silver magnesium indium selenide (AgMg2InSe4) [I-42m, No. 121], (110) facet, top layer AgInSe2, then Mg2Se2, from the bulk band edges / HSE06 hybrid DFT / electron affinity 4.29 eV
Sr3CaCu4O8 [Pmmm], (010) surface, ending in Sr3CaO4 over Cu4O4, from the bulk band edges / HSE06 hybrid DFT / ionization energy 3.95 eV
cadmium antimonide (CdSb2) [I4122, No. 98], (110) facet, top layer a half layer of Cd, then 2 Sb, from the bulk band edges / r2SCAN+rVV10 / ionization energy 4.71 eV
olivine Mn2GeO4 / r2SCAN+U / nearest neighbours (Ge–O) 1.74 Å / nearest neighbours (Mn–O) 2.13 Å
chromium iron germanide (CrFe6Ge) [P4/mmm, No. 123], (101) facet, top layer a half layer of CrGe, then 2 Fe / r2SCAN meta-GGA / surface energy 2.17 J/m²
ZnTe [F-43m], Zn on Te's site, in the growth that favours it most / r2SCAN+rVV10 with HSE06 band edges / formation energy with Fermi level in mid gap 2.67 eV
2H-MoS2, Pt_i defect, under the most favorable growth conditions for the defect / r2SCAN+rVV10 with HSE06 band edges (remark: further charges may be stable) / formation energy with Fermi level at valence band top (charge +2) 2.13 eV / formation energy with Fermi level at valence band top (charge +1) 1.99 eV / formation energy with Fermi level at valence band top (charge 0) 1.82 eV
mercury cadmium selenide (HgCdSe2) [I-42d, No. 122], (102) facet, top layer HgCdSe2, then HgCdSe2, from the bulk band edges / r2SCAN+rVV10 / ionization energy 5.73 eV
scheelite-type SrCrO4, Tm_Sr defect / r2SCAN with HSE06 band edges (remark: further charges may be stable; 4f levels left out) / transition level above valence band (+1/0) 2.85 eV / transition level below conduction band (+1/0) 1.00 eV
fergusonite LuTaO4 [C2/c, No. 15], Lu_i defect / r2SCAN with HSE06 band edges / zero phonon line (hole capture at charge +2) 3.80 eV / relaxation energy (hole capture at charge +2) 0.62 eV / mean phonon energy (hole capture at charge +2) 60 meV / classical barrier to nonradiative capture (hole capture at charge +2) 4.06 eV / emission peak if radiative (hole capture at charge +2) 3.18 eV / emission width at 300 K (hole capture at charge +2) 0.50 eV
tin tantalum sulfide (SnTa3S6) [P63/mcm, No. 193], (0001) facet, top layer a half layer of Sn, then 3 S / r2SCAN meta-GGA / tensile surface stress averaged over directions -0.1 N/m
titanium sulfide (TiS) [P-6m2, No. 187], (0001) facet, top layer a half layer of S, then Ti / r2SCAN meta-GGA / outer atoms move out from slab middle (S) -0.05 Å
cobalt zinc germanide (Co2ZnGe) [Fm-3m, No. 225], (111) facet, top layer a half layer of Co, then Ge and, on the other side, top layer a half layer of Co, then Zn / r2SCAN meta-GGA / mean surface energy 1.68 J/m² / mean tensile surface stress averaged over directions 3.1 N/m
scandium gallium nitride (ScGa3N4) [Cm, No. 8], O_N defect, 2a (0.56, 0, 0.24), allowed μ_i giving the lowest defect ΔH_f / r2SCAN with HSE06 band edges / formation energy with Fermi level at valence band top (charge +1) -2.09 eV / formation energy with Fermi level at valence band top (charge 0) 1.27 eV / formation energy with Fermi level at valence band top (charge -1) 5.17 eV
monoclinic ZrO2 [P21/c], Cl on O's site next to a vacancy of O / HSE06 hybrid DFT / transition level above valence band (+3/+2) 3.86 eV / transition level below conduction band (+3/+2) 1.35 eV / transition level above valence band (+2/+1) 4.10 eV / transition level below conduction band (+2/+1) 1.10 eV / transition level above valence band (+1/0) 4.70 eV / transition level below conduction band (+1/0) 0.51 eV
IrSn4 [Ccce], (001) surface, ending in 2 Sn over Ir / r2SCAN meta-GGA / tensile surface stress averaged over directions -0.2 N/m
LaMgGa intermetallic [P-62m, No. 189], V_Mg× defect, Mg-rich regime / r2SCAN meta-GGA / formation energy 1.46 eV
calcium palladium silicide (Ca3Pd7Si4) [C2/m, No. 12], (010) facet, top layer Ca3Pd7Si4, then Ca3Pd7Si4 / r2SCAN meta-GGA / tensile surface stress averaged over directions 1.4 N/m
Na3GeTe3 [P21/c], (011) surface, ending in Na over Na, from the bulk band edges / r2SCAN+rVV10 / electron affinity 2.63 eV
platinum sulfide (PtS) [P42/mmc, No. 131], F_S defect / r2SCAN with HSE06 band edges / unpaired electrons (charge +1) 0.00 / unpaired electrons (charge 0) 1
LaInxSc1−xO3 (x = 0.875) [Pnma, No. 62], random solid solution / r2SCAN meta-GGA / mixing energy 0.4 meV/atom / interaction parameter 0.017 eV per shared site / density 6.96 g/cm³ / volume above Vegard's law 0.0 %
AgNbO(SeO3)2 [Cmcm, No. 63], (310) facet, top layer OSe (out of O2Se), then 2 O, a half layer of Ag, Se, 2 O, O (out of O2Se) and Nb2O2 / r2SCAN+rVV10 / surface energy 0.41 J/m²
ZrTe2S [P21/m, No. 11] / r2SCAN+rVV10 / volume 27.5 Å³ per atom
trirutile-type NiTa2O6, V_Ni× defect, Ni-rich regime / r2SCAN+U / formation energy 5.26 eV